## oxygen vacancy in TaN(001)/a-Al2O3/TaN(001) stack with 4.8 extra O atoms per nm², in amorphous Al2O3, 3.7 Å from the outermost electrode layer at interface 2, site with 3 Al nearest neighbours, areal density 8.0×10¹³ cm⁻²
HSE06 results
remark: one site in one model; includes a wider rearrangement of the stack; another form of the defect shifts it differently; only its sign was checked against measurements
change in n-type Schottky barrier height, ΔSBH_n (positive with rising EWF): -0.46 eV

## aqueous cleavage of the Si-H bond of Si(SiH3)(NH2)(OH)-H (a cluster model of silicon with nitrogen) by water, associative mechanism, in pure water, 3 extra water molecules treated explicitly
DLPNO-CCSD(T)/CBS//B3LYP-D4 plus ωB97M-V/SMD solvation results
remark: this method missed its lab check
Gibbs free energy of association of the separated reactants into the reactant complex at 25 °C: 18.9 kJ mol⁻¹
G(TS1) − ΣG(isolated reactants) at 25 °C (Si–O bond formation and 2 H transfers): 67.6 kJ mol⁻¹
free energy ΔG of the reaction intermediate referenced to infinitely separated reactants (adduct, 25 °C): -1.7 kJ mol⁻¹
ΔG(TS2) vs. separated reactants (Si-H breaks, 2 H transfers, 25 °C): 92.1 kJ mol⁻¹
product-complex free energy at 25 °C, referenced to the free reactants: -87.2 kJ mol⁻¹

## freestanding (100)-oriented ZrO2 thin film 4 cation layers thick, cut from the ferroelectric orthorhombic Pca2_1 phase, polar axis: c, surface substitution: one O by 2 F, substitutions per face: 2, cell area: 26 Å²
PBEsol on r2SCAN+rVV10 geometries results
remark: not checked against measurements
E_surf (mean of both faces, relative to the crystal and free HF and H2O at 0 K): -1.03 J/m^2
formation energy relative to bulk monoclinic P21/c and gas-phase HF and H2O at 0 K: -362.9 meV per cation
parent bulk phase energy with the monoclinic (P21/c) bulk set to zero: 52.3 meV per cation
E_sub per substitution of 2 F for one O on the pristine slab, using HF and producing H2O (negative when energetically favoured): -2.258 eV
unsigned vacuum potential jump ΔV_vac between opposite faces: 0.00 eV

## Ta(CH3)I4* dissociation to TaI4* + CH3* on Al3Ta(110)-Al
rev-vdW-DF2 results
remark: this method puts whole depositions too far uphill
ΔrE for separately adsorbed species: -1.02 eV

## HfZrO4 in Pc, C on O's site, polar orthorhombic phase, Hf and Zr in alternate (001) planes, charge +1, spin 1/2, on the O site with 2 Hf and 2 Zr at a mean 2.19 Å, about C1 symmetry, nucleus: O with 1 C at 1.43 Å, 2 Zr at 2.14 to 2.17 Å and 2 Hf at 2.72 to 2.75 Å, 1.43 Å from the atom with the most spin
r2SCAN on HSE06 geometries results
remark: this charge is never the stable one; in a test radical the isotropic part was over 25% off the all-electron value
isotropic hyperfine interaction with the oxygen-17 nucleus: -22.9 MHz
¹⁷O axial hyperfine parameter b with A∥ = a + 2b: -18.0 MHz

## gas-phase reaction MoF5Cl → MoF5 + Cl
a collision-limit estimate on ωB97M-V//PBE0-D3(BJ) results
remark: not checked against measurements
log10 of the upper limit to the high-pressure-limit rate constant (s⁻¹) at 200 °C: -2.1
log10 of the upper limit to the high-pressure-limit rate constant (s⁻¹) at 300 °C: 1.3
log10 of the upper limit to the high-pressure-limit rate constant (s⁻¹) at 400 °C: 3.7

## gas-phase reaction Mg(NHMe)2 → Mg(NHMe) + NHMe
a collision-limit estimate on ωB97M-V//PBE0-D3(BJ) results
remark: not checked against measurements
log10 of the upper limit to the high-pressure-limit rate constant (s⁻¹) at 200 °C: -16.1
log10 of the upper limit to the high-pressure-limit rate constant (s⁻¹) at 300 °C: -10.0
log10 of the upper limit to the high-pressure-limit rate constant (s⁻¹) at 400 °C: -5.7

## Tc–Au pair (neutral atoms, isolated), lowest electronic state found, unrestricted calculation
scalar-relativistic r2SCAN results
number of unpaired electrons (nα − nβ) at r = 1.5 Å: 4
number of unpaired electrons (nα − nβ) at r = 1.6 Å: 4
number of unpaired electrons (nα − nβ) at r = 1.8 Å: 4
number of unpaired electrons (nα − nβ) at r = 2 Å: 6
number of unpaired electrons (nα − nβ) at r = 2.2 Å: 6

## pristine Si(100) in the p(2×2) asymmetric-dimer structure, one impact of a neutral 25 eV Cl atom, launched straight down at a 0 K slab, toward a spot 0.1 Å from the highest Si atom, on a line 0.10 Å from a top Si and 1.82 Å from another Si 1.4 Å below the top, depths counted down from the highest host atom, negative values lying above it
r2SCAN molecular dynamics results
remark: one trajectory, not a mean
potential energy gained by the system at time 64.4 fs: 10.60 eV
potential energy gained by the system at time 93.5 fs: 13.88 eV
potential energy gained by the system at time 169.3 fs: 15.37 eV
potential energy gained by the system at time 253.2 fs: 12.21 eV
potential energy gained by the system at time 295.9 fs: 11.07 eV
potential energy gained by the system at time 379.3 fs: 11.68 eV

## the aqueous cleavage of the Si-Si bond of Si(OH)2-Si on an edge of a ten-atom cage cut from silicon and capped with H, as on a (100) face (a cluster model of silicon) by water, 3 further explicit waters, in pure water, direct path with no adduct
ωB97M-V/C-PCM//B3LYP-D4 results
remark: this method missed its lab check
Gibbs free energy of association of the separated reactants into the reactant complex at 25 °C: 9.1 kJ mol⁻¹
ΔG‡ relative to separated reactants at 25 °C (TS1: Si–O forming, Si–Si breaking, H transfer): 75.6 kJ mol⁻¹
free energy at 25 °C of the bond-cleaved intermediate with a new group on the centre, relative to the isolated reactants: 65.3 kJ mol⁻¹
Gibbs energy ΔG at 25 °C of transition state 2 (2 hydrogen transfers) referenced to infinitely separated reactants: 70.7 kJ mol⁻¹
product-complex free energy at 25 °C, referenced to the free reactants: -78.1 kJ mol⁻¹

## OH-terminated SiO2(101) (α-cristobalite, single silanols, 4.9 OH nm⁻²), etch step (*O)3SiCl + HF(g) → (*O)3SiF + HCl(g) (HF replacing Cl), A_cell = 1.63 nm²
transition-state theory on HSE06-D3(BJ)//r2SCAN+rVV10 with a ωB97M-V cluster correction results
remark: r2SCAN+rVV10 missed its lab check on barriers; a higher saddle may lie on the way
log10 of the elementary-step rate per free surface site in s⁻¹ from the gas at p = 1 Torr and T = 250 °C: -9.3
log10 of the elementary-step rate per free surface site in s⁻¹ from the gas at p = 1 Torr and T = 600 °C: -4.4
log10 of the rate constant in s⁻¹ for reaction from the adsorbed state at 25 °C: -18.8
log10 of the rate constant in s⁻¹ for reaction from the adsorbed state at 250 °C: -5.2
log10 of the rate constant in s⁻¹ for reaction from the adsorbed state at 600 °C: 2.0

## wurtzite AlN in P63mc, Mo on Al's site, charge +3, no free-carrier scattering, averaged over directions
HSE06 (partly with r2SCAN force constants) + T-matrix and Boltzmann transport results
remark: the same calculation in r2SCAN missed its lab check on dopants that give free carriers; the defect's scattering is probably a little low; from a small supercell, whose images affect the defect strongly
critical defect concentration for a 10% drop in κL at room temperature: 3.2e+18 cm^-3
critical defect concentration for a 50% drop in κL at room temperature: 4.3e+19 cm^-3

## the gas-phase reaction Hf(CH3O)3Cp + cyclo[NHSiH2NHSiH2] → Hf(cyclo[NSiH2NHSiH2])(CH3O)2Cp + CH3OH, second reactant: a molecular model of a silazane ring of two Si; surface modeled: silicon nitride
ωB97X-D3(BJ) results
r(Hf–O) of the reacting bond in the first reactant: 1.94 Å
Mayer bond index for the Hf-O bond that reacts in the first reactant: 1.02
Hirshfeld atomic charge on hafnium in reactant 1: 0.73 e

## anatase TiO2 with 3 Ti replaced by Ga plus 1 Ga interstitial per 12 f.u., most favorable arrangement found, P1 symmetry, no external stress, a ≤ b in the ideal anatase frame
r2SCAN+rVV10 results
remark: not checked against measurements
cell length a: 3.815 Å
b lattice parameter: 3.835 Å
lattice parameter c: 9.452 Å
volume per formula unit: 34.57 Å3
largest cell-angle deviation Δθ_max from 90°: 0.1 degrees

## F on O's site in amorphous In-Ga-Zn oxide (In:Ga:Zn = 3:2:1), at an O site originally bonded to Ga at 1.85 Å, Ga at 1.97 Å, In at 2.25 Å, In at 2.63 Å, Fermi level at the conduction band minimum, against ½F2 and ½O2
DD-PBE0 results
remark: a learned potential made the glass; not checked against measurements; one site in one model
ΔEf (charge +1): -0.13 eV
ΔEf (charge -1): 0.40 eV

## zinc-blende GeSi, Hf_Si center, ordered host, defect in charge state 0
PBEsol (partly with r2SCAN force constants) + T-matrix and Boltzmann transport results
remark: the same calculation in r2SCAN missed its lab check; rough, as it's largely extrapolated to long waves; from a small supercell, whose images affect the defect strongly; the real, disordered material conducts heat much less well
kL (300 K, defect conc. 1e21 cm⁻³): 9.31 W/(m K)

## bare RuAl(110), O atom (in O3Ru; bonded to Ru, and to Al and Ru of the surface) of reacted RuO4 (split into O2Ru (on Al and Ru) and 2 × O (on Al and Ru)), coverage 1.00 per nm²
r2SCAN ΔSCF on r2SCAN+rVV10 geometries results
remark: not checked against measurements; other products may be lower
BE(O 1s) + Φ(adsorbate-free surface) − BE(O 1s, O bonded to Ru in RuO4 gas): -4.64 eV
initial-state component of the O 1s binding energy shift with respect to O bound to Ru in gaseous RuO4, vacuum-referenced by adding the adsorbate-free surface's work function: -1.74 eV
core-hole screening part of the O 1s CLS relative to O bonded to Ru in an isolated RuO4 molecule, with the pre-adsorption surface work function added to the binding energy: -2.90 eV

## Ni substituting for one Ru atom 0.8 Å beneath the stepped Ru(10-15) surface
rev-vdW-DF2 results
remark: this method missed its lab check on pure metals
energy change on replacing one Ru with Ni (solid Ru and ferromagnetic solid Ni reservoirs): 0.01 eV
energy of the impurity at this site relative to the same kind of site 3.9 Å deep (negative means more stable here): -0.35 eV

## water interstitial (H2O or 2 OH) in amorphous In-Ga-Zn oxide of atomic ratio In:Ga:Zn = 1:1:2, at a site beside a void where it rests at charge 0 as two hydroxyls, with O bonded to Ga at 1.86 Å, In at 2.21 Å, and O bonded to Zn at 1.96 Å, Zn at 2.11 Å, In at 2.22 Å
DD-PBE0 results
remark: a learned potential made the glass; not checked against measurements, and a related check on crystals missed; one site in one model
energy of the dissociated state (two OH groups) relative to the molecular state: -0.98 eV

## GaAs (F-43m) with Mg on 6.25% of the Ga sites (1.4×10²¹ cm⁻³), periodic array of neutral dopants, at the undoped r2SCAN lattice, no spin-orbit coupling
TASK on r2SCAN geometries results
remark: not checked against measurements
band velocity renormalization v/v_undoped at the Fermi surface (corrected for Brillouin-zone folding): 0.91
spectral weight retained by the unfolded band at EF: 88 %
contribution of magnesium orbitals to the band on the Fermi surface (FS): 1.0 %
projection of the pristine host band onto the atom the dopant replaces, at the Fermi surface: 1.7 %

## Ge dangling bond (backed by three O) with added F near the interface of nitrided GeO2 on Ge(001), at a depth of 5.1 Å in amorphous GeO2 from interface 1
r²SCAN results
remark: one site in one model; the defect moves or rebonds away from this site; the site was built around H, so may be tight; a lower structure may be missing; not checked against measurements
energy of the passivation reaction with respect to free F2 molecules, for a Fermi level at the center of the Ge bandgap (negative values exothermic): -4.52 eV
reaction energy for passivation by HF with release of 1/2 H2 (EF at Ge mid-gap, negative = exothermic): -1.70 eV

## oxygen vacancy near the Si4O5N2/Si(001) interface, within a-Si4O5N2, 2.8 Å beyond interface 1, first shell of 2 Si
HSE06 results
remark: one site in one model; one charge is only metastable; includes a wider rearrangement of the stack; not converged with the cell's size; this method missed its lab check; includes rebonding
ΔQ (+2/0): 13.2 amu^½ Å

## acid hydrolysis of the Si–N bond in the silicon nitride cluster model Si(NH2)(OH)2-N(SiH3)2 by H3O⁺ in aqueous solution, 3 additional explicit water molecules, 1 M etchant, associative mechanism
r2SCAN-D4/SMD//B3LYP-D4 results
remark: this method missed its lab check; in ωB97M-V/SMD it lies below a neighboring minimum, so is no barrier from that side
Gibbs free energy of the second transition state (H transfer) relative to the separated reactants at 25 °C: -2.3 kJ mol⁻¹

## the reaction Al(CH3)(Cp)* → Al(Cp)* + CH3* on Al/Ir-terminated IrAl(110)
RPBE//rev-vdW-DF2 results
remark: this method puts whole depositions too far uphill
ΔrE for separately adsorbed species: -0.06 eV